Computed values

- trigonal ZrSi4C3Ge2 (P3m1): rVV10 electronic DOS in a window of about ±0.2 eV centered on the Fermi energy 0.298 states/eV per atom
- NbW2MoS8 (Pmm2), +1% biaxial strain in the (010) plane: PBE+D3(BJ) volume per atom 17.9 Å³ per atom
- hexagonal LaH2F (P6/mmm), -2% uniaxial deformation along [11-20]: HSE06@PBE calculated band-gap energy 3.15 eV
- Sb2AsPO10 (C2), -2.25% uniaxial strain along [001], other dimensions held: DFT (PBE) mh* (harmonic average over directions) 2.250 m0, energy relative to the unstrained structure 5.321 meV atom⁻¹, uniaxial stress (+ tensile, − compressive) -5.236 GPa